When CuTa (space group Pm-3m, #221) is calculated with RPA@PBEsol (remark: doubtful: it includes the strain energy of another functional's geometry), the enthalpy of formation is 0.18 eV per atom.

We ran PET-MAD-S 1.6 (machine-learned potential) on Ga2ZnPo4 (space group Aem2, #39) and found that its enthalpy of formation is -0.26 eV per atom.

When AlCuAgMn (space group F-43m, #216) is calculated with vdW-DF-cx (remark: doubtful: it includes the strain energy of another functional's geometry), the enthalpy of formation is 0.04 eV per atom.

We ran r2SCAN on CdPbZr4C2 (space group P-6m2, #187) and found that its enthalpy of formation is -0.76 eV per atom.

When PbGa2Fe5 (space group I4/mmm, #139) is calculated with r2SCAN (remark: doubtful: it includes the strain energy of another functional's geometry), the enthalpy of formation is 0.23 eV per atom.

When Ni2Rh4WTa (space group C2, #5) is calculated with PET-OMat-S (machine-learned potential), the enthalpy of formation is -0.37 eV per atom.

We ran PET-OMat-S (machine-learned potential) on In2AlSe4 (space group P-42c) and found that its enthalpy of formation is -0.57 eV per atom.

We ran PBEsol on AgAuZr (space group I4mm, #107) and found that its enthalpy of formation is -0.39 eV per atom.

We ran HSE06+D3(BJ) on Hf4S5Te3 (space group P3m1, #156) (remark: doubtful: it includes the strain energy of another functional's geometry) and found that its enthalpy of formation is -1.49 eV per atom.

When Ga3Co4V (space group Cmcm, #63) is calculated with r2SCAN, the enthalpy of formation is -0.24 eV per atom.

We ran r2SCAN+rVV10 on InNi3Y2Ge4 (space group P-4m2, #115) and found that its enthalpy of formation is -0.64 eV per atom.

When Pb2Si5C5Sn2 (space group R3m, #160) is calculated with PBEsol, the enthalpy of formation is 0.48 eV per atom.

When In6N4PAs (space group P3m1) is calculated with N12, the enthalpy of formation is 0.23 eV per atom.

We ran HSE06 on Ti3Si2O (space group C2/m, #12) and found that its enthalpy of formation is -0.99 eV per atom.

When AuBGeS4 (space group I-4, #82) is calculated with PBEsol, the enthalpy of formation is -0.26 eV per atom.

We ran r2SCAN on Hf4Zn2In5 (space group P2/m) and found that its enthalpy of formation is -0.26 eV per atom.

We ran rev-vdW-DF2 on IrSnVS6 (space group Cm, #8) and found that its enthalpy of formation is -0.67 eV per atom.

We ran AM05 on Ga5P4Sb (space group R3m, #160) (remark: doubtful: it includes the strain energy of another functional's geometry) and found that its enthalpy of formation is -0.30 eV per atom.

We ran r2SCAN+rVV10 on C8H4Cr2O8P2 (space group Cmce) and found that its enthalpy of formation is -0.63 eV per atom.

When CuAuO2 (space group R-3m, #166) is calculated with RPA@r2SCAN (remark: doubtful: it includes the strain energy of another functional's geometry), the enthalpy of formation is 0.05 eV per atom.

When Ga3ZnLa (space group I-4m2, #119) is calculated with PBEsol, the enthalpy of formation is -0.54 eV per atom.

When 9R-BaSiO3 is calculated with LDA, the enthalpy of formation is -3.23 eV per atom. Experimentally, BaSiO3 (P212121) has a formation enthalpy of -1610 kJ/mol, or -3.33 eV/atom.

When Pb2Bi2O7 (space group Fd-3m, #227) is calculated with LDA (remark: doubtful: it includes the strain energy of another functional's geometry), the enthalpy of formation is -1.32 eV per atom.

We ran r2SCAN on Al5P2As2Sb (space group C2, #5) and found that its enthalpy of formation is -0.58 eV per atom.